First-principles data

molybdenum film growth reaction Mo(CH2CHCH2)4(g) + 2 CH3OH(g) → Mo(s) + 4 CH3CHCH2(g) + 2 HCHO(g) | CCSD(T) with measured sublimation enthalpies | enthalpy of reaction at 298 K -0.62 eV
reaction Co(Me-amd)2(g) → Co(s) + 2 CH3NC(CH3)NCH2(g) + H2(g), Me-amd: N,N'-dimethylacetamidinate | ωB97M(2) with measured sublimation enthalpies (remark: the same calculation in ωB97M-V missed its lab check) | enthalpy of reaction at 298 K 1.72 eV
RhCl(CO)2(g) + 1/6 Al(CH3)3(g) = Rh(s) + 1/6 AlCl3(g) + 1/2 CH3Cl(g) + 2 CO(g) | ωB97M(2) with measured sublimation enthalpies (remark: the same calculation in ωB97M-V missed its lab check) | enthalpy of reaction at 298 K -0.63 eV
reaction Pt(CH3)2(CO)2(g) + SiH3N(CH3)2(g) → PtSi(s) + CH3NCH2(g) + 2 CO(g) + 2 H2(g) + 2 CH3(g) | CCSD(T) with measured sublimation enthalpies and rev-vdW-DF2's formation energy of the solid | enthalpy of reaction at 298 K 2.88 eV
reaction Ru(EtCp)2(g) + 3/2 SiH3Cl(g) → RuSi(s) + 2 cyclo[C(CHCH3)CHCHCHCH](g) + 1/2 SiHCl3(g) + 3 H2(g) | CCSD(T) with measured sublimation enthalpies and rev-vdW-DF2's formation energy of the solid | enthalpy of reaction at 298 K 1.22 eV
the reaction Ru(PhEt)(chd)(g) + 10 H2(g) → Ru(s) + C6H6(g) + 8 CH4(g), PhEt: ethylbenzene, chd: 1,3-cyclohexadiene | ωB97M-V with measured sublimation enthalpies (remark: this method missed its lab check) | enthalpy of reaction at 298 K -8.20 eV
the reaction MoBr4(g) + 4 SiH3N(CH3)2(g) → MoSi2(s) + 4 CH3NCH2(g) + 2 SiBr2(g) + 8 H2(g) | ωB97M(2) with measured sublimation enthalpies and rev-vdW-DF2's formation energy of the solid (remark: the same calculation in ωB97M-V missed its lab check) | enthalpy of reaction at 298 K 3.93 eV
reaction 5 Al(C2H5)3(g) + TiCl4(g) → TiAl(s) + 4 Al(C2H5)2Cl(g) + 7/2 C2H4(g) + 7/2 C2H6(g) | CCSD(T) with measured sublimation enthalpies and rev-vdW-DF2's formation energy of the solid | enthalpy of reaction at 298 K -1.22 eV
reaction Nb(CH3O)5(g) + 2 SiH3CH3(g) → NbSi2(s) + 5 HCHO(g) + 9/2 H2(g) + 2 CH4(g) | ωB97M-V with measured sublimation enthalpies and rev-vdW-DF2's formation energy of the solid (remark: this method missed its lab check) | enthalpy of reaction at 298 K 5.21 eV
the reaction IrF6(g) + 3 CH3CH2I(g) → Ir(s) + 3 C2H2(g) + 6 HF(g) + 3 HI(g) | ωB97M(2) with measured sublimation enthalpies (remark: the same calculation in ωB97M-V missed its lab check) | enthalpy of reaction at 298 K 1.48 eV
reaction Ti(N(CH3)2)4(g) + Si2H6(g) → TiSi2(s) + 4 CH3NCH2(g) + 5 H2(g) | ωB97M-V with measured sublimation enthalpies and rev-vdW-DF2's formation energy of the solid (remark: this method missed its lab check) | enthalpy of reaction at 298 K 3.16 eV
reaction 1/2 [Cu(Me-amd)]2(g) → Cu(s) + CH3CHNCH3(g) + HCN(g) + 1/2 H2(g), Me-amd: N,N'-dimethylacetamidinate | ωB97M(2) with measured sublimation enthalpies (remark: the same calculation in ωB97M-V missed its lab check) | enthalpy of reaction at 298 K 1.34 eV
reaction Sc(MeCp)3(g) + 3/2 [AlI3]2(g) + 3 H2(g) → Al3Sc(s) + 3 cyclo[C(CH2)CHCHCHCH](g) + 9 HI(g) | ωB97M-V with measured sublimation enthalpies and rev-vdW-DF2's formation energy of the solid (remark: this method missed its lab check) | enthalpy of reaction at 298 K 15.36 eV
the reaction 3/2 [RhCl(CO)2]2(g) + 11 SiH3Cl(g) → Rh3Si4(s) + 7 SiCl2(g) + 6 CO(g) + 33/2 H2(g) | ωB97M-V with measured sublimation enthalpies and rev-vdW-DF2's formation energy of the solid (remark: this method missed its lab check) | enthalpy of reaction at 298 K 3.48 eV
the reaction 3 Mo(PF3)6(g) + SiCl4(g) + 2 H2(g) → Mo3Si(s) + 18 PF3(g) + 4 HCl(g) | ωB97M(2) with measured sublimation enthalpies and rev-vdW-DF2's formation energy of the solid (remark: the same calculation in ωB97M-V missed its lab check) | enthalpy of reaction at 298 K 10.74 eV
reaction 2 Rh(Me-amd)(CO)2(g) + 9 AlH3(N(CH3)3)(g) → Rh2Al9(s) + 2 CH3NC(CH3)NCH2(g) + 9 N(CH3)3(g) + 4 CO(g) + 29/2 H2(g), Me-amd: N,N'-dimethylacetamidinate | ωB97M(2) with measured sublimation enthalpies and rev-vdW-DF2's formation energy of the solid (remark: the same calculation in ωB97M-V missed its lab check) | enthalpy of reaction at 298 K -0.33 eV